DFT results

compound; system; theory; remark; charge state stable for all Fermi levels in the Si band gap [e]
SiO2/Si(001) (model 3); Si dangling bond (backed by three Si, a centre of the Pb family) with N in place of the Si near the interface, 0.9 Å deep in Si, measured from interface 1; HISS; "one site in one model; shallow levels aren't counted"; 0.00